formula & space group & case & method & remark & result \\
\hline
amorphous TiO2 with 4.1 OH per nm² & - & reaction O-H* + HfCl4 → O-HfCl3* + HCl at a full inhibitor layer of butylphosphonic acid (bound by BuPO3H2 + OH* → PC4H10O3* + H2O; 3.4 per nm²), 1.46 nm² cell & rev-vdW-DF2//r²SCAN+rVV10 & not checked against measurements; a surface atom is drawn up, over an unknown barrier; one patch of a glass that a learned potential made; other bonds change too & energy of the separated products relative to the separated reactants 1.07 eV \\
bare Ru(0001) slab & - & surface Ru atom (bonded to 9 Ru, and to O and C of the adsorbate; level with the adsorbate-free surface's top heavy atom) beside reacted W(CO)6 (split into C5O5W (on Ru) and CO (on Ru)), coverage 0.99 per nm² & RPBE ΔSCF on r²SCAN+rVV10 geometries & its lab check passed, but had no case like this; other products may be lower & Ru 3d5/2 core-level binding energy relative to EF (calibrated against one experimental peak) 279.87 eV; binding energy offset of the ruthenium 3d5/2 photoemission peak from the substrate's own peak -0.13 eV \\
rutile TiO2 with 2 Al for Ti and 1 O vacancy in 8 formula units & - & lowest arrangement found, (101) film at 0% biaxial strain, space group Cm & r²SCAN+rVV10 & not checked against measurements & relative contribution of O orbitals to the VB edge 0.98; Ti weight at the conduction band minimum (CBM) 0.89; O weight at the conduction band minimum (CBM) 0.09 \\
amorphous InGaZnO_x (In/Ga/Zn molar ratio 3/1/1) & - & Ga atom (bonded to 5 O; 3.78 Å from the defect) at an O vacancy holding one H (charge -1; as H on metal; the missing O was bonded to 3 In; nearest metals In at 1.8 Å, In at 2.0 Å, In at 2.5 Å, Zn at 2.6 Å and In at 3.6 Å) & DFT (r2SCAN) & not checked against measurements; a learned potential made the glass; metals trap two of the electrons, and in HSE06 such forms are almost never as stable as charge +1; without the cell's charged background, about 0.2 eV higher per unit of positive charge; with the core hole its sign may differ & Ga 1s binding energy shift without final-state effects, relative to the Ga average in the defect-free film -0.36 eV; initial-state Ga 1s core-level binding energy shift relative to the same atom in the defect-free structure -0.12 eV \\
HCl on the bare GaP(110) surface & - & coverage 0.80 per nm², reacted: split into Cl (on Ga) and H (on P), 1 Cl-H bond opened & r²SCAN+rVV10 & this method missed its lab check; other products may be lower & energy of reactive adsorption from the gas phase, negative for exothermic adsorption -1.40 eV \\
4H-SiC & P63mc & interstitial N next to interstitial N, 4H polytype, charge -2, Cs symmetry, local vibrational mode: the 3rd highest of 6 found about its light atoms, shared by the defect's N and N & DFT (r2SCAN) & further local modes may be missing & harmonic wavenumber 1049 cm⁻¹; harmonic frequency with ¹⁵N substituted for ¹⁴N at both N atoms of the defect 1030 cm⁻¹; harmonic wavenumber for ¹²C → ¹³C isotopic substitution at a site 1.44 Å from the N atom of the defect 1036 cm⁻¹ \\
wurtzite-structure Al0.67Sc0.33N containing 4.17 at.% calcium and 4.17 at.% titanium relative to total cations & - & stress-free, one quasi-random Al28Sc16Ti2Ca2N48 cell, single domain & hybrid DFT (HSE06) & not checked against measurements & stress-form piezoelectric constant (e33) 2.57 C/m2; stress-form piezoelectric constant (e31) -0.66 C/m2; stress-form piezoelectric constant (e15) -0.24 C/m2; e31,f piezoelectric coefficient of a substrate-clamped film -2.43 C/m2 \\
an isolated pair of neutral Se and La atoms & - & lowest electronic state found, relative to the separate atoms & scalar-relativistic r²SCAN & not checked against measurements & interaction energy ΔE_int at 0.7 Å 913.5 eV; interaction energy ΔE_int at 0.8 Å 549.1 eV; interaction energy ΔE_int at 0.9 Å 344.1 eV; interaction energy ΔE_int at 1 Å 225.6 eV \\
t-Hf0.5Zr0.5O2:La (P42/nmc) with 6.25% La on the cation sublattice and 1.56% charge-compensating V_O on the O sublattice & - & clamped to the polar phase's (111) plane at -1% biaxial strain, in its own lowest orientation, one quasi-random Hf15Zr15La2O63 cell & DFT (PBEsol) & the same calculation in r2SCAN+rVV10 missed its lab check; the tetragonal cell is distorted, and is tetragonal only on average & relative energy (polar Pca2_1 film = 0) 7.3 meV per formula unit \\
the reaction SiH2I* → SiH2* + I* on Ni/Si-terminated NiSi(010) (axes b < a < c) & - & - & RPBE//rev-vdW-DF2 & not checked against measurements & reaction energy E_rxn, non-interacting separate adsorbates -0.76 eV \\
reaction cyclo[CCCHCHCH]* → CCHCHCHC* on Sc/Si-terminated ScSi(010) (axes c < a < b) & - & - & optB88-vdW//rev-vdW-DF2 & not checked against measurements & reaction energy E_rxn, non-interacting separate adsorbates 0.45 eV \\
La/Ta co-substituted Pca2₁ HfO2 (La on 6.25% of cation sites, Ta on 6.25% of cation sites) & - & stress-free, one quasi-random Hf28La2Ta2O64 cell, uniform polarization reversal through the tetragonal structure & DFT-LDA & the same calculation in r2SCAN+rVV10 missed its lab check; real films switch at far lower fields & forward intrinsic coercive field (maximum-slope estimate from the switching path) 14.1 MV/cm; intrinsic coercive field from the maximum slope of the switching path, backward 14.8 MV/cm \\
hydroxylated rutile SnO2(110), with 4.7 terminal OH and 4.7 bridging OH per nm², after adsorbing 0.8 HF per nm² & - & 1.29 nm² cell & r²SCAN+rVV10 & sensitive to the slab's thickness & initial mean Bader charge of surface Sn later bonded to 1 added F 2.60 e; post-modification mean Bader charge of surface Sn bound to 1 added F 2.65 e; mean Sn–O back-bond length before modification, for back bonds that stay intact, surface Sn bonded to 1 of the added F 2.078 Å; average length of the unbroken Sn–O back bonds after surface modification, for surface Sn atoms with 1 added F attached 2.065 Å \\
α-Al2O3 & R-3c & In on Al's site, charge -1, spin 1/2, about C3 symmetry, nucleus: O with 4 Al at 1.85 to 1.99 Å, 3.15 Å from the atom with the most spin, mean of 3 alike & hybrid DFT (HSE06) & this charge is never the stable one & ¹⁷O Fermi contact term -8.34 MHz; b(¹⁷O) in A∥ = a + 2b -0.52 MHz; CQ(¹⁷O) 2.33 MHz; asymmetry parameter η 0.39; spin density integrated over the atom's Voronoi cell 0.006 electrons; local s-channel spin population (PAW-sphere projection) 0.001 electrons \\
rhombohedral perovskite LaAlO3 & - & complex of a missing oxygen atom and a missing oxygen atom (VO–VO), in its lowest form at each charge & DFT (r2SCAN) & rough, as the host's stress is far from linear; not checked against measurements & rate of change with pressure of ET − EV for the (+1/0) level -6 meV/GPa; pressure dependence of the (+1/0) level depth below EC, d(EC − ET)/dP 0 meV/GPa \\
intermediate that forms as HBr cleaves the Ti–O bond of an aqueous Ti(OH)3-OTi(OH)3 cluster representing TiO2 & - & 3 further explicit waters, etchant at 1 mol/L, its parts already together, a path on which the metal first binds the new group; at this point: with the bond whole and a new group other than water on the metal & B3LYP-D4/C-PCM & - & length of the Ti–O bond to the leaving group 2.047 Å; Ti–Br distance to the incoming group 2.596 Å; angle between the newly bound group and the leaving group at the reaction center 152 deg \\